Compound	Symmetry	Case	Method	Remark	Equilibrium activation energy of diffusion by Ru vacancies, from its most stable site (Ru-rich) [eV]	Equilibrium activation energy of diffusion by Ru vacancies, from its most stable site (Ti-rich) [eV]
RuTi	Pm-3m	Os impurity, element-rich limits at μi = μi(pure element) or where a vacancy formation energy reaches zero, other compounds neglected	RPBE on r2SCAN geometries	the same calculation in r2SCAN missed its lab check	7.25	5.77